Calculated properties

Task: estimate the RPBE//rev-vdW-DF2 result for the reaction Ir(EtCp)(CO)2* → Ir(CO)2* + (EtCp)* on Ir(111) (remark: this method puts whole depositions too far uphill).
Answer: ΔE_rxn (species adsorbed separately) -0.48 eV

Task: estimate the PBEsol on r2SCAN geometries result for an extra Ga atom in amorphous SiO2 of ordinary density, built by bond switching (mean over cells' lowest sites) (remark: not checked against measurements; the glass is a bond-switching model).
Answer: donor level (+1/0) above E_v 4.55 eV

Task: estimate the r2SCAN-D4//ωB97X-D3(BJ) result for the gas-phase dissociation MoMe5 → MoMe4 + CH3 (remark: not checked against measurements).
Answer: bond dissociation energy (BDE) at 0 K 1.14 eV

Q: What does HSE06-D3(BJ)//r2SCAN+rVV10 give for the reaction O-[C3H9Si]* + MoCl5 → O-MoCl4* + [C3H9Si]Cl at a full inhibitor layer of (dimethylamino)trimethylsilane (bound by SiMe3(NMe2) + H* → SiC3H9* + C2H7N; 2.8 per nm²) on Cu2O(100) with 5.6 bridging OH/nm² (model of native copper oxide) (A = 1.43 nm² per cell) (remark: not checked against measurements; an unconfirmed saddle; its electronic state is in doubt; the adsorbed precursor is ionized, so this holds only at about one per cell)?
A: The activation barrier relative to the adsorbed state is 2.73 eV.

Q: What does r2SCAN+rVV10 give for epitaxial W strained to the in-plane lattice of Mo(100)?
A: The epitaxial strain vs. relaxed bcc (100) of the film material (tension > 0) is -0.6 %.

Q: What does transition-state theory on optB88-vdW//r2SCAN+rVV10 give for H2O adsorbed on a full inhibitor layer of (dimethylamino)trimethylsilane (bound by SiMe3(NMe2) → SiC5H14N* + ½ H2; 2.0 per nm²) on bare Mo(110) slab (1.54 nm² supercell, gas pressure 10 Pa) (remark: r2SCAN+rVV10 missed its lab check on layers' densities and losses; includes a rearrangement of the surface)?
A: The common logarithm of the fraction of sites occupied by the intact molecule at equilibrium at 250 °C, disregarding reactions is -8.8.

Q: What does transition-state theory on ωB97M-V//r2SCAN+rVV10 give for the reaction ZrCl4 → ZrCl3* + Cl* on amorphous Si3N4 with 4.3 NH2 and 4.3 NH per nm² (1.16 nm² cell, gas at 10 Pa) (remark: r2SCAN+rVV10 missed its lab check on sticking probabilities; its edge-sharing tetrahedra may be unusually reactive; one patch of a glass that a learned potential made; the slab has a lower form; with estimated vibrations)?
A: The log10 of the forward rate constant from the adsorbed state (s⁻¹) at 250 °C is -0.8.

Q: What does B3LYP-D4/C-PCM give for the second transition state in the aqueous cleavage of the As-O bond of As(OH)2-OAs(OH)2 (a cluster model of the native oxide of a III-V compound of As) by OH⁻ (3 further explicit waters, etchant at 1 mol/L, associative path; at this point: As-O breaks)?
A: The As–O(leaving group) distance is 3.055 Å and the absolute value of the imaginary frequency is 44 cm⁻¹.

Task: estimate the PBEsol ΔSCF on r2SCAN+rVV10 geometries result for a Hf atom (in Cl2Hf; bonded to 2 Cl, and to 2 O of the surface) of the adsorbed product of the step O-H* + O-HfCl3* → (O)2HfCl2* + HCl (earlier: HfCl4 binds at O-H and loses Cl as HCl) on Si(100)-2×1 surface saturated with H–Si–Si–OH dimers, all oriented the same way within a row (adsorbate coverage of 0.85 per nm²) (remark: not checked against measurements; the product may have lower forms; less sure, as electrons probably drifted into a level that the hole pulls down; less sure for a transition metal in a compound).
Answer: hafnium 4f7/2 core-electron binding energy shift (ΔCEBE) from Hf bonded to 4 Cl in gaseous HfCl4 -2.74 eV

Task: estimate the ωB97M-V//ωB97X-D3(BJ) result for the gas-phase dissociation Ru(CO)2(N2) → Ru(CO)(N2) + CO (remark: not checked against measurements; unsure, as CCSD(T) disagrees).
Answer: bond dissociation energy (BDE) at 0 K 1.53 eV

Task: estimate the r2SCAN+rVV10//rev-vdW-DF2 result for dissociation of adsorbed Ti(CH3)2 into Ti(CH2)(CH3)* and H* on Si-terminated C54 TiSi2(111) (remark: the same calculation in rev-vdW-DF2 missed its lab check).
Answer: forward barrier E_a,fwd, referenced to the adsorbed reactant 1.02 eV

Q: What does rev-vdW-DF2//r2SCAN+rVV10 give for the reaction [C2H3O2]* + Ru(EtCp)2 → EtCp* + [C2H3O2]Ru(EtCp)* (Ru(EtCp)2 = bis(ethylcyclopentadienyl)ruthenium) at a full inhibitor layer of acetic acid (bound by AcOH → C2H3O2* + ½ H2; 7.6 per nm²), less one molecule per cell, on bare Ru(0001) slab (A = 1.57 nm² per cell) (remark: not checked against measurements; from a constrained structure, not a true saddle)?
A: The transition-state energy relative to the separated reactants is 4.39 eV and the activation barrier relative to the adsorbed state is 4.92 eV.

Q: What does DD-RSH-CAM give for interstitial P in wurtzite InN (P63mc) (remark: the guest may have taken a host atom's site)?
A: The shortest P–N bond length, q = +5 is 1.68 Å.

Q: What does ωB97X-D3(BJ) give for the activated complex through which HCl oxidatively adds to Co(CO)2(NO) in the gas phase to yield CoHCl(CO)2(NO) (reaction path with 2S+1 = 1) (remark: spin-contaminated)?
A: The breaking Cl–H bond length is 1.76 Å, the Mayer bond order of the scissile chlorine–hydrogen bond is 0.28, the d(Co–Cl) of the forming bond is 2.28 Å, the MBO of the forming Co–Cl bond is 0.71, the d(Co–H) of the forming bond is 1.49 Å and the MBO of the forming Co–H bond is 0.58.

Task: estimate the r2SCAN result for a freestanding 1.79-nm-thick (100)-oriented thin film of Al (Fm-3m) (9 ML thick) (remark: not checked against measurements).
Answer: E − E_bulk per atom at 0 K 0.121 eV/atom and (E − E_bulk)/A at 0 K (A the nominal surface area) 1.10 J/m^2

Task: estimate the PBEsol result for TiO2 (rutile) ((001) layer strained 25% of the way to a lattice match with RhO2, symmetry P42/mnm, ideal rutile parent-cell axes, a ≤ b) (remark: the same calculation in r2SCAN+rVV10 missed its lab check; r2SCAN+rVV10 missed a lab check of how strain shifts anatase's soft mode; undoped rutile TiO2 comes out much too soft).
Answer: soft-mode frequency along the a axis 103 cm⁻¹, frequency of the b-polarised soft phonon 103 cm⁻¹, soft-mode frequency ω_s in the c direction 77 cm⁻¹, fractional soft-mode contribution to ε_ion along a 0.99, fractional soft-mode contribution to ε_ion along b 0.99 and relative contribution of the soft mode to the lattice dielectric constant along c 1

Task: estimate the r2SCAN+rVV10 result for the reaction TiCl4 → TiCl3* + Cl* on a-Al2O3 with a surface OH coverage of 7.2 per nm² (A = 1.11 nm² per cell) (remark: an unconfirmed saddle; one patch of a glass that a learned potential made; other bonds change too; the saddle may be that of another motion; the slab has a lower form).
Answer: net Bader charge of the reacting Al atom at the TS 2.58 e, net Bader charge of the reacting O atom at the TS -1.58 e, net Bader charge of the reacting Ti atom at the TS 2.17 e and net Bader charge of the reacting Cl atom at the TS -0.83 e

Q: What does HSE06 give for the F_O defect in a-Ga-Zn-O (Ga/Zn = 1/2) (Fermi level at the conduction band edge, reference states ½F2 and ½O2, oxygen site with original nearest neighbors Ga (1.87 Å) and Zn (1.99, 2.20, 2.21 Å)) (remark: a learned potential made the glass; not checked against measurements; one site in one model)?
A: The charged-state formation energy (q = +1) is -0.38 eV and the charged-state formation energy (q = -1) is -0.36 eV.

Task: estimate the r2SCAN+rVV10 result for layered hexagonal (held flat) Al0.67Sc0.33N with B on 8.33% of the cation sites (stress-free, one quasi-random Al28Sc16B4N48 cell).
Answer: effective CN of N 3.5 and average bond length of N 1.889 Å

Q: What does HSE06//r2SCAN+rVV10 give for the removal of one surface atom as H2O(g) on otherwise bare In2O3(111) slab in the bixbyite structure carrying 6.8 adsorbed HCl per nm² (surface area of 1.78 nm² per cell) (remark: not checked against measurements; a rebuilt layer, which a real surface needn't reach; an upper bound)?
A: The energy cost of removal at the easiest site found, with any ligands abstracted from the surface is 0.52 eV.

Q: What does LAK give for K6ZnBi5 (Pmmn) (r2SCAN structure, axes a < c < b) (remark: without dispersion, so weakly bound layers or chains may lie too far apart; its Fermi surface is small, so slight doping could change this greatly)?
A: The ⟨v_F⟩ is 3.61 ×10⁵ m/s.

Q: What does r2SCAN give for an O atom (bonded to 1 In, 1 Ga and 1 Zn at 1.86 to 2.05 Å) in amorphous InGaZnO4 generated with a cooling rate of 3 K/ps (pristine structure from quench run 5) (remark: such values missed their lab check; a learned potential made the glass)?
A: The ¹⁷O NMR quadrupolar coupling parameter C_Q is 4.63 MHz and the electric field gradient asymmetry parameter is 0.44.

Q: What does r2SCAN give for F-doped Σ9 (114)[1-10] symmetric tilt grain boundary in bcc W (1 solute atom per 0.85 nm²) (remark: only its sign was checked against measurements)?
A: The solute-induced change in the work of separation per solute atom in the Rice-Wang model, solute staying where cleavage leaves it (negative = embrittling) is -3.80 eV and the work of separation with solute minus that without, per area (solute not moved to another surface site after cleavage) is -0.71 J/m^2.

Q: What does ωB97M-V//ωB97X-D3(BJ) give for gaseous TaO(NH2) (name: amidooxotantalum) (remark: spin-contaminated)?
A: The contribution of tantalum 6s atomic orbitals to the molecular orbital that loses an electron on vertical ionization is 58 %, the contribution of tantalum 5d atomic orbitals to the molecular orbital that loses an electron on vertical ionization is 32 %, the fraction of the vertically ionized orbital outside the occupied free-atom shells is 7 % and the rms radius of the hole orbital for vertical ionization is 1.7 Å.